Calculations on Bi3O5 (#12) with r2SCAN+rVV10 yield a formation enthalpy of -1.21 eV/atom.
With rev-vdW-DF2, we obtain for Co3Se4 (C2/m) a formation enthalpy of -0.30 eV/atom. In experiments on Co0.75Se (alloy, γ), the formation enthalpy is -0.323 eV/atom (298.15 K, recalculated from 700 K with estimated heat capacity, electrochemical cell EMF).
Calculations on IrGa2O6 (#136) with DFT (r2SCAN) yield a formation enthalpy of -1.44 eV/atom.
Calculations on 6H-FeBaO3 with r2SCAN+U yield a formation enthalpy of -2.19 eV/atom.
With DFT (r2SCAN), we obtain for Ga-1212 (GaCu2YSr2O7) a formation enthalpy of -2.37 eV/atom.
Calculations on CuSrP (#194) with DFT (r2SCAN) yield a formation enthalpy of -0.96 eV/atom.
Calculations on Pb2HfTiO6 (I4mm) with DFT (r2SCAN) yield a formation enthalpy of -2.64 eV/atom.
With r2SCAN+rVV10, we obtain for AlNa3Te3 (#14) a formation enthalpy of -0.96 eV/atom.
With DFT (r2SCAN), we obtain for LuFeB4 (Pbam) a formation enthalpy of -0.62 eV/atom.
Calculations on AgCoHf4 (#216) with DFT (r2SCAN) yield a formation enthalpy of -0.12 eV/atom.
Calculations on rock-salt LaS with DFT (r2SCAN) yield a formation enthalpy of -2.44 eV/atom. In the lab, it shows a formation enthalpy of -472.4 kJ/mol (cubic, 298 K).
Calculations on CuAs2O6 (#12) with r2SCAN+U+rVV10 yield a formation enthalpy of -1.28 eV/atom.
With DFT (r2SCAN), we obtain for 6H-WCr2Ba3O9 (#194) a formation enthalpy of -2.85 eV/atom.
With r2SCAN+U, we obtain for PdCr2O6 (Pnnm) a formation enthalpy of -1.51 eV/atom.
Calculations on Sc2O2S (P63/mmc) with r2SCAN+rVV10 yield a formation enthalpy of -3.39 eV/atom. Measurements on Sc2O2S (P63/mmc) find a formation enthalpy of -3.789 eV/atom (hexagonal, 298 K).
Calculations on YB2C2 (#127) with DFT (r2SCAN) yield a formation enthalpy of -0.53 eV/atom.
Calculations on spinel MgY2S4 (#227) with DFT (r2SCAN) yield a formation enthalpy of -2.19 eV/atom.
With DFT (r2SCAN), we obtain for BiScB2O6 (#148) a formation enthalpy of -2.63 eV/atom.
Calculations on SnGeO4 (#82) with DFT (r2SCAN) yield a formation enthalpy of -1.58 eV/atom.
With DFT (r2SCAN), we obtain for UNa2O4 (#61) a formation enthalpy of -2.80 eV/atom. As measured, UNa2O4 (α, Pbam) has a formation enthalpy of -452.5 kcal/mol, or -2.803 eV/atom (298 K).
With r2SCAN+rVV10, we obtain for Cd2Mg2Te3Se (#8) a formation enthalpy of -0.85 eV/atom.
Calculations on BaTe2O6 (#63) with DFT (r2SCAN) yield a formation enthalpy of -1.68 eV/atom.
Calculations on Ti2VO4 (C2/c) with r2SCAN+U yield a formation enthalpy of -2.83 eV/atom.
Calculations on Zn2SiTe4 (#82) with r2SCAN+rVV10 yield a formation enthalpy of -0.33 eV/atom.
With r2SCAN+U+rVV10, we obtain for CrTcOF5·4H2O (#4) a formation enthalpy of -1.70 eV/atom.
With DFT (r2SCAN), we obtain for AgIn3As2S2 (P-4m2) a formation enthalpy of -0.46 eV/atom.
Calculations on BaHo2Te4 (Pnma) with r2SCAN+rVV10 yield a formation enthalpy of -1.83 eV/atom.
Calculations on L10 MnGa (P4/mmm) with DFT (r2SCAN) yield a formation enthalpy of -0.24 eV/atom.
Calculations on La5Sn3 (P63/mcm) with DFT (r2SCAN) yield a formation enthalpy of -0.83 eV/atom.
Calculations on H2S5 (#15) with r2SCAN+D4 yield a formation enthalpy of -0.03 eV/atom.
Calculations on crednerite (MnCuO2) with r2SCAN+U+rVV10 yield a formation enthalpy of -1.50 eV/atom.
With DFT (r2SCAN), we obtain for Rb2GeTeO6 (Imma) a formation enthalpy of -1.46 eV/atom.